Computed values

O vacancy with added NH near the interface of nitrided SiO2 on the polar faces of 4H-SiC, 0.9 Å into the amorphous SiO2 from interface 1, the Si face, (0001), of 4H-SiC against nitrided SiO2 by HISS (remark: one site in one model; the passivant doesn't stay bonded at the defect; includes a wider rearrangement of the stack; not checked against measurements) -> passivation reaction energy (negative if exothermic) exchanging atoms with N2 molecules and H2 molecules (Fermi level at mid-gap of 4H-SiC) -3.37 eV, passivation reaction energy (negative if exothermic) from NH3, releasing H2 (Fermi level at mid-gap of 4H-SiC) -2.14 eV